Simulation summary

Task: estimate the DFT (r2SCAN) result for MoNb₃Se₈ in Pmm2, No. 25 (remark: doubtful: the k-mesh, or the interpolation on it, may be too coarse).
Answer: density of states within about 0.4 eV of the Fermi energy 0.598 states/eV per atom

Q: What does AM05 give for lithium thioantimonate in I4̄3m, No. 217?
A: The theoretical energy gap is 1.89 eV.

Task: estimate the DFT-PBEsol result for MnCoNi2 in Pmm2.
Answer: density of states within about 0.4 eV of the Fermi energy 1.289 states/eV per atom, spin polarization around the Fermi energy 21.28 % and max. atomic spin moment m_s 2.868 μB

Q: What does PBE+D3(BJ) give for MoVS₂Te₂ in P6̄m2, No. 187 (same cell size and shape as WMoS₂Te₂)?
A: The net magnetization is 0.10 μ_B/atom.

Q: What does GFN1-xTB (tight binding) give for B₃N₂P in Imm2, No. 44 (uniaxial strain ∥ [100]: -0.8%) (remark: doubtful)?
A: The directional harmonic mean hole mass ⟨1/m_h*⟩⁻¹ is 0.474 m_0.

Q: What does DFT (LDA) give for antimony sulfide iodide in Pnma, No. 62 (+4.5% shear deformation between [010] and [100])?
A: The directional harmonic mean hole mass ⟨1/m_h*⟩⁻¹ is 0.420 m_0, the strain energy is 2.390 meV atom⁻¹ and the τ is 0.610 GPa.

Task: estimate the DFT-PBE result for Ge3Sn in Fm-3m.
Answer: theoretical energy gap 0.00 eV

Task: estimate the DFT (r2SCAN) result for In3AlP3As in P3m1.
Answer: directional harmonic mean hole mass ⟨1/m_h*⟩⁻¹ 0.220 m_0

Task: estimate the rev-vdW-DF2 result for MoWV₂Te₈ in P3m1, No. 156.
Answer: volume per atom 25.2 Å³/atom

Task: estimate the DFT-PBEsol result for Cu₄PtFeMn₂ in Pmm2, No. 25.
Answer: volume per atom 12.4 Å³/atom

Q: What does rVV10 give for GaMn₂CrN in P4/mmm, No. 123?
A: The net magnetization is 0.41 μ_B/atom.

Q: What does DFT-PBE give for InAl2 in I4/mmm (at 4 GPa) (remark: doubtful)?
A: The density of states within about 0.2 eV of the Fermi energy is 0.385 states/eV per atom.